Calculated properties

Crystal, Symmetry, Case, Theory, Result
(100)-oriented Sc5Si2S2 surface, No. 64, -, r2SCAN, surface energy 0.61 J/m2
FeIrO4, Cmmm, temperature: 300, HSE06, share of the heat-carrying phonons' scattering that is by four-phonon collisions at 300 K by the Boltzmann equation in HSE06 5.0 %; free path beyond which half of the heat is carried at 300 K by the Boltzmann equation in HSE06 58.8 nm